Within a collision-limit estimate on ωB97M-V//PBE0-D3(BJ), the gas-phase reaction Al(NMe2) → Al + NMe2 (remark: not checked against measurements) is found to have a log10 k_∞ (s⁻¹), upper bound, 200 °C of -23.9, a log10 k_∞ (s⁻¹), upper bound, 300 °C of -16.8 and a log10 k_∞ (s⁻¹), upper bound, 400 °C of -11.8. Within harmonic transition-state theory on optB88-vdW//rev-vdW-DF2, CNH* dissociation into CN* + H* on ScSi(010) (Sc/Si termination, c < a < b setting) (remark: the same calculation in rev-vdW-DF2 missed its lab check on barriers) is found to have a log10 k_fwd (s⁻¹) at 200 °C of 3.7, a log10 k_fwd (s⁻¹) at 300 °C of 5.5 and a log10 k_fwd (s⁻¹) at 400 °C of 6.8. Within r²SCAN on r²SCAN+rVV10 geometries, an isolated ZnO(101̄0) slab of 6 cation planes built from the P6_3mc wurtzite phase ((2×1) cell, 1 H₂O(ads)/34 Å² on each side) (remark: not checked against measurements) is found to have a ΔE vs. bulk WZ (P63mc) + free H₂O at 0 K of 90.0 meV per cation. Within optB88-vdW//rev-vdW-DF2, SiFI₂ adsorbate on NbSi₂(101̄2), Si-terminated (remark: the same calculation in rev-vdW-DF2 missed its lab check; some starts fell apart, so it may be short-lived) is found to have a formation energy relative to HF(g), SiH₄(g), HI(g) and H₂(g) of -3.92 eV. Experiment gives Rh (fcc, Fm-3m) at ambient pressure a = 3.82 Å. Within RPBE, cubic Rh [Fm3̄m, No. 225] (at a fixed hydrostatic pressure of −2 GPa) is found to have a cell length a of 3.864 Å. An O atom (bonded to 3 Ga; 2.64 Å from the defect) at an O vacancy holding two H (charge 0; as two H on metals; the missing O was bonded to 1 In and 2 Ga; nearest metals Ga at 1.8 Å, In at 2.2 Å, Ga at 2.5 Å, Ga at 2.9 Å and Ga at 3.5 Å) in amorphous In-Ga oxide (In:Ga = 3:1) was studied in DFT-r2SCAN (remark: such values missed their lab check; a learned potential made the glass), where its ¹⁷O quadrupole coupling C_Q (eQV_zz/h) equals 6.13 MHz and its EFG asymmetry parameter η equals 0.25. Nb on Ga's site in zinc-blende GaAs [F-43m] (neutral, 2 unpaired electrons) was studied in DFT-r2SCAN, where its distance of the niobium atom from its nominal lattice position equals 0.01 Å. the gas-phase reaction SeHI → SeH + I was studied in a collision-limit estimate on PBE0-D3(BJ) (remark: not checked against measurements; spin-orbit coupling is treated only roughly), where its log10 k_∞ (s⁻¹), upper bound, 200 °C equals -4.1, its log10 k_∞ (s⁻¹), upper bound, 300 °C equals -0.7 and its log10 k_∞ (s⁻¹), upper bound, 400 °C equals 1.6. A hydrogen dopant on an arsenic site in cubic BAs [F4̄3m, No. 216] (q = -1, S = 1/2, H relaxed off-site, no electron-phonon scattering) was studied in HSE06 (partly with r²SCAN force constants) + T-matrix and Boltzmann transport (remark: the same calculation in r2SCAN missed its lab check on dopants that give free carriers; leaves out scattering by the defect's spin or reorientation; rough, as it's largely extrapolated to long waves), where its phonon thermal conductivity at room temperature and a defect density of 1 × 10²¹ cm⁻³ equals 35.0 W/m·K. interstitial H near the interfaces of HfO₂ over SiO₂ on Si(110) (2.7 Å into the amorphous SiO2 from interface 4, the lower (110) face of Si against SiO2, bonded to 1 O at charge +1, bonded to 1 H at charge -1) was studied in DFT-HSE06 (remark: one site in one model; its depth differs with its charge), where its net spin magnetic moment in charge state +1 equals 0.00 μB, its d_min of the H atom (bond to O, q = +1) equals 0.971 Å and its IAO charge of the H atom, charge state +1 equals 0.43 e. Within PBEsol ΔSCF on r²SCAN+rVV10 geometries, a surface W atom (bonded to H and 10 W; level with the adsorbate-free surface's top heavy atom; one of 4 alike) beside reacted H2S (split into S (on W) and 2 × H (on W)) on bare W(110) (coverage 0.88 per nm²) (remark: its lab check passed, but had no case like this; other products may be lower) is found to have a W 4f7/2 binding energy (referenced to the Fermi level, calibrated to one measured line) of 31.20 eV and a XPS chemical shift of W 4f7/2 from the substrate component of -0.19 eV. Within scalar-relativistic ωB97M-V, an isolated pair of neutral Sc and Tl atoms (lowest electronic state found, head-on collision, by centre-of-mass energy) (remark: not checked against measurements; lacks spin-orbit coupling, which matters here) is found to have a minimum approach distance at an energy of 1 eV of 2.261 Å, a minimum approach distance at an energy of 3 eV of 2.068 Å, a minimum approach distance at an energy of 10 eV of 1.769 Å, a minimum approach distance at an energy of 30 eV of 1.471 Å and a minimum approach distance at an energy of 100 eV of 1.149 Å. the reaction CuCl* → Cu* + Cl* on Al-terminated θ-CuAl2(001) precovered with 2.7 Al per nm² (A = 1.46 nm²) was studied in r²SCAN+rVV10//rev-vdW-DF2 (remark: the same calculation in rev-vdW-DF2 missed its lab check on clean surfaces' barriers; the surface itself rearranges; an adsorbed state may be short-lived; the saddle has no imaginary mode on a rigid slab), where its activation energy from the adsorbed reactant equals 0.08 eV. Rhenium on a lattice site in diamond cubic Si (most stable geometry for each charge state) was studied in DD-r²SCAN, where its isotropic elastic dipole in charge state -1 with the Fermi level at the VBM (positive for lattice expansion) equals 0.4 eV. the reaction SiClOC(CH3)(CHC(CH3)(O))* → acac* + SiCl* on Si-terminated CoSi2(111) (acac: acetylacetonate) was studied in RPBE//rev-vdW-DF2 (remark: not checked against measurements), where its ΔE of reaction with adsorbates at infinite separation equals -0.20 eV. Within LAK, tetragonal Be₁₂Nb [I4/mmm, No. 139] (crystal structure from r2SCAN) is found to have a ballistic conductance per unit area across the (001) plane of 0.604 ×10¹⁵ S/m², a ballistic conductance per unit area across the (100) plane of 0.387 ×10¹⁵ S/m², a ballistic conductance per unit area across the (110) plane of 0.408 ×10¹⁵ S/m², a ballistic conductance per unit area across the (101) plane of 0.558 ×10¹⁵ S/m² and a ballistic conductance per unit area across the (111) plane of 0.528 ×10¹⁵ S/m². Within ωB97X-D3(BJ), gaseous InMe(SiH3)⁻ (singlet, anion of: methyl(silyl)indium) is found to have a Hirshfeld charge on In of -0.15 e, a Hirshfeld charge of the methyl ligand of -0.39 e and a Hirshfeld partial charge on the silyl ligand of -0.46 e. Within DFT-HSE06, As on S's site in zinc-blende CdS [F-43m] (remark: not checked against measurements) is found to have an emission FWHM at room temperature for electron capture in charge state 0 of 0.35 eV. a Pca2_1 ZrO₂ (001) slab in vacuum (6 cation layers) (polar axis along c, under -1.5% biaxial strain, 1 OH⁻ adsorbed on the positive surface and 1 H⁺ on the negative surface per 26 Å² cell) was studied in r²SCAN on r²SCAN+rVV10 geometries (remark: not checked against measurements), where its γ_surf (mean of both faces, relative to the equally strained crystal and free H2O at 0 K) equals 1.24 J/m2, its energy relative to the bulk monoclinic (P21/c) phase without strain and free H2O at 0 K equals 412.0 meV per cation and its bulk energy change from the unstrained monoclinic (P21/c) phase to the parent crystal at the slab's strain equals 79.1 meV per cation. The reaction Br(g) → Br(surface) on Br-covered TiN(100) at a coverage of 11.2 Br atoms/nm², starting from the clean surface (cell area 0.71 nm²) was studied in RPBE//r²SCAN+rVV10 (remark: not checked against measurements; a rebuilt layer, which a real surface needn't reach), where its average reaction energy from zero to this coverage equals -2.16 eV. Within transition-state theory on ωB97M-V//r²SCAN+rVV10, the reaction [C2H3O2]* + Hf(OiPr)4 → OiPr* + [C2H3O2]Hf(OiPr)3 (Hf(OiPr)4 = tetraisopropoxohafnium) at a full inhibitor layer of acetic acid (bound by AcOH + NH2* → C2H3O2* + NH3; 4.3 per nm²), less one molecule per cell, on amorphous Si₃N₄ surface with 4.3 NH₂ nm⁻² and 4.3 NH nm⁻² (cell footprint 1.16 nm², gas pressure set to 10 Pa) (remark: not checked against measurements; crowded by its periodic images; from a constrained structure, not a true saddle; its edge-sharing tetrahedra may be unusually reactive; one patch of a glass that a learned potential made; the slab has a lower form; with estimated vibrations) is found to have a common logarithm of the net per-site reaction rate in s⁻¹ at 150 °C, competition from other reactions ignored of -11.9, a common logarithm of the net per-site reaction rate in s⁻¹ at 250 °C, competition from other reactions ignored of -10.8 and a common logarithm of the net per-site reaction rate in s⁻¹ at 350 °C, competition from other reactions ignored of -10.1. the reaction Al(acac)(CH3)2* → Al(acac)(CH3)* + CH3* on Al/Ir-terminated IrAl(110) (acac: acetylacetonate) was studied in rev-vdW-DF2 (remark: this method missed its lab check), where its E_a,app (from the gas-phase reactant) equals -1.67 eV. Within r²SCAN on r²SCAN+rVV10 geometries, 2H-WS₂ (P63/mmc) substitutionally doped with nitrogen to 7.7×10²⁰ cm⁻³ (2.08% of the sulfur sites) (ordered uncharged dopants in a bulk layered crystal, r2SCAN+rVV10-optimized lattice of the undoped material, spin-orbit effects ignored) (remark: the same calculation in HSE06 missed its lab check) is found to have a calculated bandgap shift upon doping, measured between the host-like band edges of -0.104 eV. Within rev-vdW-DF2, the (211) facet of cubic Ir [Fm3̄m, No. 225] (remark: not checked against measurements) is found to have a γ_surf of 3.09 J/m2. the transition structure for the gas-phase conversion of SiCl(CH₃)₃ and HOSiH₂OSiH₂OH into Si(CH₃)₃(OSiH₂OSiH₂OH) and HCl (singlet path; second reactant: a molecular model of a pair of neighbouring silanols; surface modeled: silica) was studied in ωB97X-D3(BJ), where its imaginary-mode wavenumber (magnitude) equals 182 cm-1 and its Hirshfeld partial charge summed over the first reactant's atoms equals -0.08 e. the gas-phase reaction Al(CH3)F2 → AlF2 + CH3 was studied in RPBE//PBE0-D3(BJ) (remark: not checked against measurements), where its ΔH_rxn at 298 K equals 316.8 kJ/mol. Within HISS, oxygen vacancy near the a-Al₂O₃/a-InGaZnO₄ interface (1.4 Å from interface 2 in a-Al₂O₃, coordinated by 3 Al) (remark: one site in one model; one charge is only metastable; a nearby site is lower; a lower state of another sort isn't counted; not converged with the cell's size; a lower structure may be missing; the same calculation in HSE06 missed its lab check) is found to have a thermodynamic charge-state transition energy (+2/+1) measured from the valence band top of amorphous InGaZnO₄ of 5.13 eV and a thermodynamic charge-state transition energy (+2/0) measured from the valence band top of amorphous InGaZnO₄ of 4.22 eV. Within r²SCAN+rVV10//rev-vdW-DF2, the reaction Mo((CH3)3CN)2(N(CH3)2)2* → Mo((CH3)3CN)2(N(CH3)2)* + N(CH3)2* on Mo(110) (remark: this method puts whole depositions too far uphill) is found to have a ΔE of reaction with adsorbates at infinite separation of -1.15 eV. a Si vacancy near the interface of Si4O5N2 on Si(001) (8.9 Å into the Si from interface 2, at a site bonded to 4 Si, Fermi level at the VBM of Si, against Si) was studied in DFT-HSE06 (remark: one site in one model; a nearby site is lower; a lower state of another sort isn't counted; not checked against measurements), where its E_f (q = +1) equals 4.14 eV and its E_f (q = -1) equals 4.93 eV. SiI₄ on Ni-terminated δ-Ni₂Si(100), axes b < a < c was studied in rev-vdW-DF2 (remark: this method missed its lab check on binding energies; some starts fell apart, so it may be short-lived), where its ΔG of adsorption at 200 °C and a pressure of 10 Pa, harmonic adsorbate model equals -0.66 eV, its ΔG of adsorption at 300 °C and a pressure of 10 Pa, harmonic adsorbate model equals -0.39 eV and its ΔG of adsorption at 400 °C and a pressure of 10 Pa, harmonic adsorbate model equals -0.13 eV. the gas-phase ion-pair formation e⁻ + RuCl2Br2 → RuClBr2⁺ + Cl⁻ + e⁻ was studied in ωB97M-V//ωB97X-D3(BJ) (remark: not checked against measurements; a ground state's spin is unsure), where its E_th (thermochemical, 0 K) equals 8.26 eV. Within r²SCAN+rVV10, the removal of one surface atom as Cu(g) on initially bare Cu(111), after adsorbing 9.1 F per nm² (0.66 nm² cell) (remark: not checked against measurements; an upper bound) is found to have a lowest removal energy found among the sites, with any ligands supplied by the surface of 4.49 eV.